| compound | space group | case | method | result |
|---|---|---|---|---|
| IrCu | P4mm, No. 99 | - | OFR2 | formation energy 0.13 eV/atom |
| PbGeSi<sub>3</sub> | R3m, No. 160 | - | HISS | density of states within about 0.2 eV of the Fermi level 0.090 states/eV per atom |
| hexagonal ZnTiO<sub>3</sub> | - | +1.2% biaxial strain in the (0001) plane | DFT-r2SCAN | volume 10.4 Å³/atom |
| Hf<sub>6</sub>Al<sub>3</sub>C<sub>2</sub>N | C2/m, No. 12 | - | DFT-PBEsol | bulk modulus 144 GPa |